## K2VW3O12 in C2/m, #12
r2SCAN+U shifted to the HSE06 gap results
RI at 589 nm (50° from the c axis): 2.20
refractive index n along [010] at λ = 589 nm: 2.21
refractive index at 589 nm in a direction 15° from the a axis: 2.38